Computed values

Task: estimate the mBJ result for ZnSiN2 [R-3m] (-1.6% biaxial strain in the (0001) plane).
Answer: CBM effective mass 0.48 mₑ

Task: estimate the GFN1-xTB (tight binding) result for cubic BAs.
Answer: CBM effective mass 0.35 mₑ

Q: What does DFT-LDA give for B2AlN3 [Imm2]?
A: The CBM effective mass is 0.40 mₑ.

Q: What does GGA-PBEsol give for ZnO [F-43m] (-1% biaxial strain in the (001) plane)?
A: The CBM effective mass is 0.12 mₑ.
As measured, unstrained ZnO (phase not stated) has an electron mass of 0.27 m_e (4 K).

Q: What does DFT-LDA give for ScGa2AlN4 [Cmmm] (remark: doubtful: the gap is so narrow that the bands may be inverted)?
A: The CBM effective mass is 0.20 mₑ.

Q: What does r²SCAN give for MgZnO2 [P-4m2] (+0.8% biaxial strain in the (100) plane)?
A: The CBM effective mass is 0.29 mₑ.

Task: estimate the PBE+D3 result for MgHgS2 [P-4m2] (+2% biaxial strain in the (001) plane, other dimensions held).
Answer: CBM effective mass 0.15 mₑ

Task: estimate the GGA-PBEsol result for antiperovskite K3AuO (-1% biaxial strain in the (001) plane) (remark: doubtful).
Answer: CBM effective mass 0.33 mₑ

Q: What does GGA-PBEsol give for defect chalcopyrite HgGa2S4?
A: The CBM effective mass is 0.18 mₑ.

Q: What does WC give for rock-salt LiF (+0.5% uniaxial strain along [001])?
A: The CBM effective mass is 0.89 mₑ.

Q: What does GGA-PBEsol give for Zn2STe [P3m1] (at 2 GPa) (remark: doubtful: the gap is so narrow that the bands may be inverted)?
A: The CBM effective mass is 0.13 mₑ.

Q: What does r²SCAN give for Li2CN2 [I4/mmm] (-1% uniaxial strain along [001])?
A: The CBM effective mass is 0.74 mₑ.

Q: What does r²SCAN give for BN [Fmm2] (at 1 GPa)?
A: The CBM effective mass is 0.46 mₑ.

Q: What does GGA-PBEsol give for AlBP2 [P-4m2] (at 5 GPa)?
A: The CBM effective mass is 0.43 mₑ.

Task: estimate the mBJ result for Cd3S2Se [I-4m2].
Answer: CBM effective mass 0.22 mₑ

Task: estimate the r²SCAN result for zinc-blende GaP [F-43m] (+0.8% biaxial strain in the (001) plane).
Answer: CBM effective mass 0.31 mₑ
Experiment gives unstrained GaP (F-43m) an electron mass of 0.35 m_e (298 K).

Task: estimate the revPBE+D3 result for rutile SnO2 [P42/mnm] (at 12 GPa).
Answer: CBM effective mass 0.17 mₑ
In the lab, SnO2 (P42/mnm) at ambient pressure shows an electron mass of 0.3 m_e (density-of-states).

Q: What does GGA-PBEsol give for fluorite CeO2 (+2% uniaxial strain along [111], other dimensions held) (remark: doubtful)?
A: The CBM effective mass is 3.40 mₑ.

Q: What does GGA-PBEsol give for ZnTe [F-43m] (+3% uniaxial strain along [111], other dimensions held)?
A: The CBM effective mass is 0.08 mₑ.
Experiment gives unstrained ZnTe (F-43m) an electron mass of 0.124 m_e.

Q: What does GGA-PBEsol give for zinc-blende AlAs [F-43m] (-1.2% uniaxial strain along [110]) (remark: doubtful)?
A: The CBM effective mass is 0.31 mₑ.
When unstrained AlAs (zincblende, F-43m) is measured, the electron mass is 0.35 m_e (300 K).

Task: estimate the GGA-PBEsol result for InBN2 [P-4m2].
Answer: CBM effective mass 0.16 mₑ

Q: What does GGA-PBEsol give for cubic Cs2AgSbCl6 (+3.6% biaxial strain in the (111) plane)?
A: The CBM effective mass is 0.35 mₑ.

Task: estimate the GFN1-xTB (tight binding) result for Cu4BrCl3 [P-43m].
Answer: CBM effective mass 0.39 mₑ

Task: estimate the DFT-LDA result for rock-salt CaO [Fm-3m].
Answer: CBM effective mass 0.55 mₑ
When CaO (phase not stated) is measured, the electron mass is 0.68 m_e (700 to 800 K, polaron, Hall mobility).